compound	symmetry	system	theory	remark	result	experiment
Ni₃CrHf₄As₄	Pm	double counting: fixed, bands: pbesol, kelvin: 600	PBEsol+DMFT at 600 K with a fixed double counting	-	share of the density of states projected onto magnetic ions at the poorer gap edge in dynamical mean-field theory (0 if there is no gap or a wide band sets it) 0.00 %	-
ZrTi2Fe2Rh3Sn3	Imm2	-	r²SCAN	-	magnetization M 0.00 μB/atom	-
W₂O₅	C2/c	-	r2SCAN+U	-	formation energy -2.07 eV atom⁻¹	W2O5 (phase not stated): formation enthalpy -337.9 kcal/mol (298 K)
MoAl₂GaTe₆	P1	-	r2SCAN+rVV10	-	calculated band-gap energy 0.57 eV	-
NbBiSb₂Te₆	P3̄m1	-	r2SCAN+rVV10	the magnetic order is undecided	largest local moment 1.16 Bohr magnetons; Js 0.06 T; magnitude of the spin polarisation P at the Fermi energy 18 %; E(lowest non-FM order) − E(FM) 0.0 meV per magnetic atom	-
Mn₂Na₃P₃	Pmma	-	r²SCAN	-	largest local moment 3.67 Bohr magnetons; Js 0.00 T; E(lowest non-FM order) − E(FM) -444 meV per magnetic atom	-
Fe₃MnY₄O₁₂	P2₁/c	-	r²SCAN	-	formation energy -2.86 eV atom⁻¹	-
Co₂Mo₂Zr₃Si₂	Pnma	-	r²SCAN	the magnetic order is undecided	magnetization M 0.00 μB/atom	-